{"compound": "MgS₂ (112̄0) surface", "space_group": "No. 166", "system": "slab thickness = 5.9 Å", "method": "PET-OMAD-S (machine-learned potential)", "surface energy [J/m²]": 0.66}
{"compound": "BaPdZnAl (112̄0) surface", "space_group": "No. 160", "system": "slab thickness = 10.9 Å", "method": "DFT-PBEsol", "surface energy [J/m²]": 0.91}
{"compound": "CuCoS₂ (112̄0) surface", "space_group": "No. 166", "system": "slab thickness = 11.6 Å", "method": "HISS", "remark": "doubtful: it includes the strain energy of another functional's geometry", "surface energy [J/m²]": 0.96}
{"compound": "TaWMo₄Al₂ (112̄0) surface", "space_group": "No. 166", "system": "slab thickness = 11.1 Å", "method": "r2SCAN+SOC", "remark": "doubtful: it includes the strain energy of another functional's geometry", "surface energy [J/m²]": 2.45}
{"compound": "Ir₂Si (010) surface", "space_group": "No. 62", "system": "slab thickness = 6.0 Å", "method": "DFT-PBEsol", "surface energy [J/m²]": 2.53}
{"compound": "NbV₂Mo (110) surface", "space_group": "No. 123", "system": "slab thickness = 4.3 Å", "method": "PET-OMAD-S (machine-learned potential)", "surface energy [J/m²]": 2.42}
{"compound": "Mn2AsSb", "space_group": "P-6m2", "system": "(11-20) surface, 7.5 Å film", "method": "DFT-r2SCAN", "surface energy [J/m²]": 0.86}
{"compound": "Au₃Cu (112̄0) surface", "space_group": "No. 166", "system": "slab thickness = 5.7 Å", "method": "DFT-HSE06", "remark": "doubtful: it includes the strain energy of another functional's geometry", "surface energy [J/m²]": 1.08}
{"compound": "thallium astatide (001) surface", "space_group": "No. 225", "system": "slab thickness = 7.0 Å", "method": "DFT (LDA)", "remark": "doubtful: it includes the strain energy of another functional's geometry", "surface energy [J/m²]": 0.12}
{"compound": "palladium sulfide (112̄0) surface", "space_group": "No. 194", "system": "slab thickness = 5.4 Å", "method": "PET-OMAD-S (machine-learned potential)", "surface energy [J/m²]": 0.57}
{"compound": "RhAsS (100) surface", "space_group": "No. 31", "system": "slab thickness = 9.1 Å", "method": "DFT-r2SCAN", "surface energy [J/m²]": 1.53}
{"compound": "CuBiSF₂ (110) surface", "space_group": "No. 63", "system": "slab thickness = 3.7 Å", "method": "PET-OMAD-S (machine-learned potential)", "surface energy [J/m²]": 0.20}